Simulation summary

Ca2Ag4GaAl3 (space group P-4m2) | r²SCAN | Al 3p electron count per atom (filled states): 2.6 | Al 3p-band center vs. EF (occupied states): -2.51 eV
SnTi₅ (space group P6̄2m) | r²SCAN | Ti 3d electron count per atom (filled states): 2.9 | Ti 3d-band center vs. EF (occupied states): -1.34 eV | Sn 5s electron count per atom (filled states): 1.4 | Sn 5s-band center vs. EF (occupied states): -8.49 eV | Sn 5p electron count per atom (filled states): 3.3 | Sn 5p-band center vs. EF (occupied states): -3.39 eV
Rb2YIO6 (space group R-3m) | r²SCAN | O 2p electron count per atom (filled states): 5.0 | O 2p-band center vs. VBM (occupied states): -2.27 eV
Bi₃FeZr₅ (space group P6̄2m) | r²SCAN | Zr 4d electron count per atom (filled states): 3.3 | Zr 4d-band center vs. EF (occupied states): -1.90 eV | Fe 3d electron count per atom (filled states): 6.7 | Fe 3d-band center vs. EF (occupied states): -2.28 eV | Bi 6s electron count per atom (filled states): 1.6 | Bi 6s-band center vs. EF (occupied states): -11.83 eV
GaFe₂LaCa₂O₈ (space group Pm) | r²SCAN+U | La 5d electron count per atom (filled states): 1.1 | La 5d-band center vs. VBM (occupied states): -2.95 eV | La 4f electron count per atom (filled states): 0.2 | La 4f-band center vs. VBM (occupied states): -2.12 eV | Fe 3d electron count per atom (filled states): 5.7 | Fe 3d-band center vs. VBM (occupied states): -5.69 eV
MnVTiN (space group I4mm) | r²SCAN | Ti 3d electron count per atom (filled states): 2.7 | Ti 3d-band center vs. EF (occupied states): -2.93 eV | V 3d electron count per atom (filled states): 3.9 | V 3d-band center vs. EF (occupied states): -2.18 eV | Mn 3d electron count per atom (filled states): 5.7 | Mn 3d-band center vs. EF (occupied states): -2.70 eV
Os₃Pu₂Si (space group R3̄m) | r²SCAN | Si 3p electron count per atom (filled states): 2.6 | Si 3p-band center vs. EF (occupied states): -4.20 eV
Sn₂Au₄Ag₃ (space group P1̄) | r²SCAN | Ag 4d electron count per atom (filled states): 9.9 | Ag 4d-band center vs. EF (occupied states): -4.87 eV | Au 5d electron count per atom (filled states): 9.7 | Au 5d-band center vs. EF (occupied states): -4.68 eV | Sn 5s electron count per atom (filled states): 1.7 | Sn 5s-band center vs. EF (occupied states): -7.29 eV
BiAgPd₂ (space group Fm3̄m) | r²SCAN | Bi 6p electron count per atom (filled states): 3.3 | Bi 6p-band center vs. EF (occupied states): -3.93 eV
CdCuPdLu (space group F4̄3m) | r²SCAN | Lu 5d electron count per atom (filled states): 2.4 | Lu 5d-band center vs. EF (occupied states): -2.61 eV | Lu 4f electron count per atom (filled states): 14 | Lu 4f-band center vs. EF (occupied states): -4.96 eV | Pd 4d electron count per atom (filled states): 9.4 | Pd 4d-band center vs. EF (occupied states): -3.21 eV
Eu5(PO4)3Cl (space group P63/m) | r²SCAN | Eu 5d electron count per atom (filled states): 0.8 | Eu 5d-band center vs. VBM (occupied states): -7.30 eV | Eu 4f electron count per atom (filled states): 7.0 | Eu 4f-band center vs. VBM (occupied states): -0.19 eV | P 3p electron count per atom (filled states): 1.1 | P 3p-band center vs. VBM (occupied states): -9.40 eV
SbP4O12 (space group P21) | r²SCAN | Sb 5s electron count per atom (filled states): 1.4 | Sb 5s-band center vs. VBM (occupied states): -7.26 eV | Sb 5p electron count per atom (filled states): 1.2 | Sb 5p-band center vs. VBM (occupied states): -7.27 eV | P 3p electron count per atom (filled states): 1.0 | P 3p-band center vs. VBM (occupied states): -6.91 eV
Ag₃Ca₃Sb₂As (space group P6̄2m) | r²SCAN | As 4s electron count per atom (filled states): 1.8 | As 4s-band center vs. EF (occupied states): -11.13 eV | As 4p electron count per atom (filled states): 4.6 | As 4p-band center vs. EF (occupied states): -2.83 eV
Ca4Ga3 (space group R-3m) | r²SCAN | Ga 4s electron count per atom (filled states): 1.6 | Ga 4s-band center vs. EF (occupied states): -5.76 eV | Ga 4p electron count per atom (filled states): 3.0 | Ga 4p-band center vs. EF (occupied states): -1.20 eV
C26H20N2O2S4 (space group P-1) | r²SCAN+rVV10 | N 2p electron count per atom (filled states): 3.1 | N 2p-band center vs. VBM (occupied states): -6.70 eV | S 3p electron count per atom (filled states): 4.0 | S 3p-band center vs. VBM (occupied states): -3.18 eV
MoInAgO₅ (space group C2/c) | r²SCAN | Mo 4d electron count per atom (filled states): 3.4 | Mo 4d-band center vs. VBM (occupied states): -5.35 eV | O 2p electron count per atom (filled states): 4.8 | O 2p-band center vs. VBM (occupied states): -3.36 eV